First-principles data

compound	symmetry	theory	bulk modulus [GPa]
BiAl2Ti8Sb	P-1, no. 2	PET-OMAD-S (machine-learned potential)	111
TiCoCu	Cmcm	SevenNet-l3i5 (machine-learned potential)	176
InAgPdHf	F-43m, no. 216	HSE06	135
ordered Ba0.5Sr0.5AlGaO4	P-3, no. 147	PBEsol	101
ordered Ta0.5Nb0.5W4Mo	P-1, no. 2	SevenNet-l3i5 (machine-learned potential)	289
HgK2Se2	I4/mmm, no. 139	PET-OMat-S (machine-learned potential)	13
Sr2Si3GeO10	P-1	MACE-MPA-0 (machine-learned potential)	141
CoAsO4	C2/m, no. 12	HSE06+D3(BJ)	93
Na4GaI3Cl2	Cm	PBEsol	19
Hf2Ta2CN2	Imm2	HSE06	268
TiBaN2	P4/nmm, no. 129	SevenNet-0 (machine-learned potential)	95
CuV5	Cmmm, no. 65	PET-MAD-S 1.6 (machine-learned potential)	162